Computed values

When an unsupported (110) film with a thickness of 0.29 nm, made of tetragonal tantalum silicide (Ta$_{2}$Si) in No. 140 (3 atomic layers, both faces Ta-terminated and cut 0.75 Å above the next Si layer, 300 K, current along [1-1-1]) is calculated with r2SCAN (remark: not checked against measurements; the relaxation wasn't fully converged; magnetic here, unlike the bulk, perhaps spuriously; functionals differ widely on its moments), the width-normalised ballistic conductance for a chemical potential shift of -0.2 eV is 4.04 G₀/nm, the width-normalised ballistic conductance for a chemical potential shift of -0.1 eV is 3.82 G₀/nm, the width-normalised ballistic conductance for a chemical potential shift of +0.1 eV is 3.54 G₀/nm and the width-normalised ballistic conductance for a chemical potential shift of +0.2 eV is 3.50 G₀/nm.
We ran PBEsol on rescaled r²SCAN geometries on an unsupported (110) film with a thickness of 0.62 nm, made of cubic Al$_{2}$Sc intermetallic in No. 227 (5 atomic layers, both faces Al-terminated, 300 K, current along [001]) (remark: not checked against measurements; functionals differ widely on its moments) and found that its width-normalised ballistic conductance for a chemical potential shift of -0.2 eV is 4.42 G₀/nm, its width-normalised ballistic conductance for a chemical potential shift of -0.1 eV is 5.57 G₀/nm, its width-normalised ballistic conductance for a chemical potential shift of +0.1 eV is 3.58 G₀/nm and its width-normalised ballistic conductance for a chemical potential shift of +0.2 eV is 4.28 G₀/nm.
We ran RPBE on rescaled r²SCAN geometries on an unsupported (112) film with a thickness of 1.13 nm, made of tetragonal niobium arsenide (NbAs) in No. 109 (10 atomic layers, unlike faces with the top one Nb-terminated, with 3.2 F atoms/nm² adsorbed in an ordered layer on the top face, 300 K, current along [11-1]) (remark: not checked against measurements; functionals differ widely on its moments) and found that its width-normalised ballistic conductance for a chemical potential shift of -0.2 eV is 1.74 G₀/nm, its width-normalised ballistic conductance for a chemical potential shift of -0.1 eV is 2.50 G₀/nm, its width-normalised ballistic conductance for a chemical potential shift of +0.1 eV is 2.24 G₀/nm and its width-normalised ballistic conductance for a chemical potential shift of +0.2 eV is 2.79 G₀/nm.
When a free-standing 2.2 nm thick (110) film of Os2Al3 in I4/mmm (10 atomic layers, 300 K, current along [1-10]) is calculated with PBEsol on rescaled r²SCAN geometries (remark: not checked against measurements), the width-normalised ballistic conductance for a chemical potential shift of -0.2 eV is 17.0 G₀/nm, the width-normalised ballistic conductance for a chemical potential shift of -0.1 eV is 15.8 G₀/nm, the width-normalised ballistic conductance for a chemical potential shift of +0.1 eV is 11.5 G₀/nm and the width-normalised ballistic conductance for a chemical potential shift of +0.2 eV is 10.1 G₀/nm.
We ran r2SCAN on an unsupported (101) film with a thickness of 1.13 nm, made of tetragonal tungsten nitride (W$_{2}$N) in No. 141 (18 atomic layers, both faces W-terminated and cut 0.94 Å above the next N/W layer, 300 K, current along [010]) (remark: not checked against measurements; magnetic here, unlike the bulk, perhaps spuriously; functionals differ widely on its moments) and found that its ballistic Landauer conductance per width is 6.32 G₀/nm, its conductance per unit cross-section in the ballistic limit is 0.433 ×10¹⁵ S/m², its bulk-normalized ballistic conductance per area is 0.493, its conductivity ratio σ/σ$_{bulk}$ assuming equal, constant relaxation times is 0.309 and its G↑/(G↑ + G↓) in the ballistic limit (↑ = majority spin) is 47 %.
When an unsupported (0001) film with a thickness of 2.9 nm, made of hexagonal Re in No. 194 (13 atomic layers, 300 K, current along [1-100]) is calculated with RPBE on rescaled r²SCAN geometries (remark: not checked against measurements; a lower magnetic state may have been missed), the ballistic Landauer conductance per width is 41.1 G₀/nm, the conductance per unit cross-section in the ballistic limit is 1.09 ×10¹⁵ S/m², the bulk-normalized ballistic conductance per area is 0.988 and the conductivity ratio σ/σ$_{bulk}$ assuming equal, constant relaxation times is 0.954.
We ran PBEsol on rescaled r²SCAN geometries on an unsupported (100) film with a thickness of 0.67 nm, made of tetragonal niobium phosphide (NbP) in No. 109 (4 atomic layers, with 2.6 Cl atoms/nm² adsorbed in an ordered layer on the top face, 300 K, current along [010]) (remark: not checked against measurements) and found that its width-normalised ballistic conductance for a chemical potential shift of -0.2 eV is 3.72 G₀/nm, its width-normalised ballistic conductance for a chemical potential shift of -0.1 eV is 3.40 G₀/nm, its width-normalised ballistic conductance for a chemical potential shift of +0.1 eV is 3.74 G₀/nm and its width-normalised ballistic conductance for a chemical potential shift of +0.2 eV is 2.76 G₀/nm.
We ran PBEsol + non-self-consistent spin-orbit coupling on rescaled r²SCAN geometries on an unsupported (101) film with a thickness of 0.81 nm, made of tetragonal Al$_{3}$Hf intermetallic in No. 139 (D022 structure, 9 atomic layers, both faces Al-terminated and cut 0.90 Å above the next Al layer, 300 K, current along [1-1-1]) (remark: not checked against measurements; partly reconstructed from the ideal cut) and found that its ballistic Landauer conductance per width is 3.12 G₀/nm, its conductance per unit cross-section in the ballistic limit is 0.300 ×10¹⁵ S/m², its bulk-normalized ballistic conductance per area is 0.626 and its conductivity ratio σ/σ$_{bulk}$ assuming equal, constant relaxation times is 0.472.
When an unsupported (100) film with a thickness of 1.95 nm, made of orthorhombic titanium silicide (TiSi) in No. 62 (24 atomic layers, both faces Ti-terminated and cut 0.86 Å above the next Si layer, 300 K, current along [010]) is calculated with PBEsol on rescaled r²SCAN geometries (remark: not checked against measurements; very sensitive to the Fermi level), the ballistic Landauer conductance per width is 4.95 G₀/nm, the conductance per unit cross-section in the ballistic limit is 0.197 ×10¹⁵ S/m², the bulk-normalized ballistic conductance per area is 0.751 and the conductivity ratio σ/σ$_{bulk}$ assuming equal, constant relaxation times is 0.410.
When an unsupported (11$\bar{2}$0) film with a thickness of 0.65 nm, made of hexagonal molybdenum phosphide (MoP) in No. 187 (4 atomic layers, with 5.6 O atoms/nm² adsorbed in an ordered layer on the top face, 300 K, current along [0001]) is calculated with PBEsol + non-self-consistent spin-orbit coupling on rescaled r²SCAN geometries (remark: not checked against measurements; a lower magnetic state may have been missed; functionals differ widely on its moments), the width-normalised ballistic conductance for a chemical potential shift of -0.2 eV is 4.69 G₀/nm, the width-normalised ballistic conductance for a chemical potential shift of -0.1 eV is 4.39 G₀/nm, the width-normalised ballistic conductance for a chemical potential shift of +0.1 eV is 4.15 G₀/nm and the width-normalised ballistic conductance for a chemical potential shift of +0.2 eV is 4.76 G₀/nm.
We ran r2SCAN on an unsupported (11$\bar{2}$0) film with a thickness of 0.68 nm, made of hexagonal Ru in No. 194 (5 atomic layers, with 5 H atoms/nm² adsorbed in an ordered layer on the top face, 300 K, current along [0001]) (remark: not checked against measurements; magnetic here, unlike the bulk, perhaps spuriously; functionals differ widely on its moments) and found that its ballistic Landauer conductance per width is 8.12 G₀/nm, its conductance per unit cross-section in the ballistic limit is 0.929 ×10¹⁵ S/m², its bulk-normalized ballistic conductance per area is 0.553, its conductivity ratio σ/σ$_{bulk}$ assuming equal, constant relaxation times is 0.236, its G↑/(G↑ + G↓) in the ballistic limit (↑ = majority spin) is 48 % and its ballistic conductance normalized to the clean-film value in the same crystallographic direction is 0.837.
We ran PBEsol + non-self-consistent spin-orbit coupling on rescaled r²SCAN geometries on an unsupported (111) film with a thickness of 1.04 nm, made of cubic AuAl$_{2}$ intermetallic in No. 225 (9 atomic layers, both faces Al-terminated and cut 0.87 Å above the next Au layer, 300 K, current along [10-1]) (remark: not checked against measurements) and found that its width-normalised ballistic conductance for a chemical potential shift of -0.2 eV is 7.31 G₀/nm, its width-normalised ballistic conductance for a chemical potential shift of -0.1 eV is 7.23 G₀/nm, its width-normalised ballistic conductance for a chemical potential shift of +0.1 eV is 8.65 G₀/nm and its width-normalised ballistic conductance for a chemical potential shift of +0.2 eV is 6.96 G₀/nm.